Crystal	Space group	System	Functional	Remark	E_vac − E_CBM [eV]
CsScS2(11-20)	R3m	d_slab = 9.6 Å	r²SCAN+rVV10+SOC	-	2.1
ordered Cd0.8Zn0.2S	-	(010) surface slab, approximately 10 Å thick, {110} in cubic notation, with tellurium replacing the outermost sulfur	GGA-PBEsol	-	4.0
AgNiO2(100)	C2/m	d_slab = 15.6 Å	HSE	doubtful: this k-mesh is coarse for a metal	5.0
Sb6S3Se2Te4	Cm	two-dimensional crystal, 2 layers thick	r²SCAN+rVV10	doubtful	4.4